Relaxed structures from a DFT study of the gas-phase ligand exchange Si(CH3)(OCH3)3 + Al(CH3)3 → Si(CH3)2(OCH3)2 + Al(CH3O)(CH3)2

They can include metastable forms and fragments. Learned potentials proposed many of the starting structures.

The products' complex (1 Al, 7 C, 21 H, 3 O and 1 Si atoms, singlet), relaxed in ωB97X-D3(BJ):
33
pbc="F F F"
C -2.474 1.932 -1.666
H -1.475 2.216 -2.045
H -2.719 2.592 -0.817
H -3.211 2.103 -2.465
O -2.522 0.567 -1.294
Si -1.524 -0.065 -0.14
C -1.487 1.06 1.33
H -1.329 0.489 2.253
H -2.445 1.599 1.409
H -0.677 1.801 1.253
O 0.022 -0.047 -0.893
C 0.136 -0.382 -2.29
H 0.302 -1.462 -2.403
H -0.782 -0.086 -2.814
H 0.996 0.162 -2.704
O 0.728 -1.012 1.506
C 0.956 -0.827 2.874
H 1.777 -1.47 3.245
H 1.216 0.221 3.124
H 0.051 -1.091 3.455
Al 1.622 -0.289 0.191
C 2.734 -1.53 -0.852
H 3.617 -1.813 -0.249
H 2.217 -2.473 -1.103
H 3.127 -1.104 -1.792
C -2.074 -1.806 0.113
H -2.114 -2.346 -0.846
H -1.373 -2.318 0.787
H -3.084 -1.827 0.553
C 2.325 1.518 0.523
H 3.289 1.48 1.061
H 2.522 2.051 -0.425
H 1.654 2.159 1.12

The reactants' complex (1 Al, 7 C, 21 H, 3 O and 1 Si atoms, singlet), relaxed in ωB97X-D3(BJ):
33
pbc="F F F"
C -2.08 -2.904 1.514
H -1.757 -3.799 2.065
H -2.542 -3.221 0.563
H -2.839 -2.377 2.117
O -0.944 -2.083 1.287
Si -1.038 -0.71 0.399
C -2.136 0.556 1.157
H -1.834 0.746 2.199
H -2.079 1.502 0.601
H -3.183 0.217 1.155
O -1.508 -1.008 -1.123
C -0.746 -1.787 -2.035
H -0.581 -2.807 -1.647
H 0.231 -1.316 -2.231
H -1.305 -1.851 -2.98
O 0.568 -0.202 0.383
C 1.476 -0.6 1.436
H 1.156 -0.162 2.391
H 1.493 -1.694 1.509
H 2.471 -0.222 1.171
Al 1.185 1.461 -0.554
C -0.236 1.834 -1.873
H -1.254 1.967 -1.472
H -0.302 1.087 -2.681
H 0.032 2.793 -2.357
C 2.89 0.836 -1.335
H 3.719 0.711 -0.616
H 3.242 1.567 -2.086
H 2.777 -0.124 -1.873
C 1.271 2.692 0.992
H 2.05 2.431 1.73
H 1.494 3.72 0.656
H 0.311 2.748 1.538
